* Mn4Pd4BiSb3 (space group P-43m): DFT (PBEsol) spin polarization ratio near the Fermi energy 50.56 %, Hill shear modulus 22.83 GPa, Hill-averaged Young's modulus 63.93 GPa, single-crystal elastic constant C11 125.1 GPa, single-crystal elastic constant C12 97.05 GPa, single-crystal elastic constant C44 31.68 GPa
* LaTi₂SnC (space group P4/mmm, tetragonal): HSE06 hybrid DFT spin polarization ratio near the Fermi energy 63.37 %, single-crystal elastic constant C11 132.6 GPa, single-crystal elastic constant C12 153.2 GPa, single-crystal elastic constant C13 25.18 GPa, single-crystal elastic constant C33 198.6 GPa, single-crystal elastic constant C44 27.04 GPa
* Ba2RuZnO6 (space group Fm-3m), +1% uniaxial strain along [111]: HSE06 hybrid DFT (remark: not the ground state) spin polarization ratio near the Fermi energy 100 %
* Au2CrO2 (space group P-3m1), +0.5% biaxial strain in the (0001) plane: r2SCAN meta-GGA spin polarization ratio near the Fermi energy 85.33 %, maximum atom-resolved spin moment 2.425 Bohr magnetons, energy relative to the unstrained structure 0.583 meV atom⁻¹, average in-plane normal stress (+ tensile, − compressive) 1.442 GPa
* Mn₂CoSn (space group F4̄3m, cubic), under biaxial strain of +1% in the (111) plane: WC (remark: doubtful: the run may have ended in a false, metastable or unconverged electronic or spin state) spin polarization ratio near the Fermi energy -58.47 %, maximum atom-resolved spin moment 3.247 Bohr magnetons
* VFeSb (space group P6₃/mmc, hexagonal), under uniaxial strain of -1.5% in the [11̄00] direction: DFT (PBEsol) (remark: doubtful) spin polarization ratio near the Fermi energy 11.46 %, maximum atom-resolved spin moment 0.317 Bohr magnetons
* MnSb₂ (space group I4/mcm, tetragonal): HSEsol (remark: doubtful) spin polarization ratio near the Fermi energy -2.62 %
* FeNbF₆ (space group Fm3̄m, cubic): r2SCAN meta-GGA spin polarization ratio near the Fermi energy -100 %
* CaRuNiO6 (space group P312): HSE06 hybrid DFT spin polarization ratio near the Fermi energy 100 %, maximum atom-resolved spin moment 1.275 Bohr magnetons
* Ni₇Cu (space group Fm3̄m, cubic): DFT-LDA spin polarization ratio near the Fermi energy -67.88 %, maximum atom-resolved spin moment 0.566 Bohr magnetons
* EuAuGe (space group P6̄m2, hexagonal): HSE06 hybrid DFT spin polarization ratio near the Fermi energy 6.43 %, maximum atom-resolved spin moment 6.947 Bohr magnetons
* Co6ZnGaSn4 (space group P6/mmm), on the lattice of Co6ZnGaGe4: HSE06 hybrid DFT spin polarization ratio near the Fermi energy -27.26 %
* CrNi₂ (space group P6₃/mmc, hexagonal): DFT (PBEsol) (remark: doubtful) spin polarization ratio near the Fermi energy -4.07 %, maximum atom-resolved spin moment 0.076 Bohr magnetons
* Na₂TiCrS₄ (space group P2/m, monoclinic): WC spin polarization ratio near the Fermi energy 78.51 %, maximum atom-resolved spin moment 3.199 Bohr magnetons
* MoNi₄ (space group R3̄m, rhombohedral): DFT (PBEsol) spin polarization ratio near the Fermi energy -52.91 %, Hill shear modulus 73.58 GPa, Hill-averaged Young's modulus 199.1 GPa, single-crystal elastic constant C11 337.4 GPa, single-crystal elastic constant C12 209.6 GPa, single-crystal elastic constant C13 131.4 GPa [measured: Ni0.8Mo0.2 (alloy, Fm-3m): Young's modulus 189 GPa (film, electrodeposited, 29 wt% Mo, about 6 nm grains, nanoindentation)]
* MgVCl₆ (space group R3̄, rhombohedral): r2SCAN meta-GGA spin polarization ratio near the Fermi energy 100 %, maximum atom-resolved spin moment 1.142 Bohr magnetons
* EuMg₂Au (space group Cmcm, orthorhombic): DFT (PBEsol) spin polarization ratio near the Fermi energy 52.96 %, Hill shear modulus 24.24 GPa, Hill-averaged Young's modulus 62.24 GPa, maximum atom-resolved spin moment 6.795 Bohr magnetons, ν_H 0.284, longitudinal wave velocity of the polycrystalline aggregate 3.402 km/s
* ordered VTe₁.₇₅Se₀.₂₅ (space group P3m1, trigonal): HSE06+D3(BJ) spin polarization ratio near the Fermi energy 22.48 %, maximum atom-resolved spin moment 1.781 Bohr magnetons
* Sc₄HfTiIn₆ (space group I4/mmm, tetragonal): HSE06 hybrid DFT spin polarization ratio near the Fermi energy 42.33 %, maximum atom-resolved spin moment 1.304 Bohr magnetons
* Rh₃NiGa₂ (space group P3̄m1, trigonal), [0001], [112̄0] shear strain component = +1.5%: r2SCAN meta-GGA (remark: doubtful: two programs disagree under PBEsol) spin polarization ratio near the Fermi energy -61.19 %
* Cr2Ni5Pt (space group I4/mmm): DFT (PBEsol) (remark: doubtful) spin polarization ratio near the Fermi energy 60.91 %, mixing energy relative to CrPt₃ and CrNi₃ in the Pm3̄m structure -4.055 meV atom⁻¹
* Pt₂Rh₃Au₄ (space group Fmm2, orthorhombic): BEEF-vdW spin polarization ratio near the Fermi energy -24.23 %, maximum atom-resolved spin moment 0.812 Bohr magnetons, mixing energy relative to Pt₅Au₄ and Rh₅Au₄ in the I4/mmm structure -0.029 meV atom⁻¹
* RhCu (space group R3̄m, rhombohedral), in the PtCu lattice: BEEF-vdW spin polarization ratio near the Fermi energy -25.65 %, maximum atom-resolved spin moment 0.404 Bohr magnetons
* TiV2CN2 (space group P3m1): r²SCAN+rVV10 spin polarization ratio near the Fermi energy -28.33 %, maximum atom-resolved spin moment 0.507 Bohr magnetons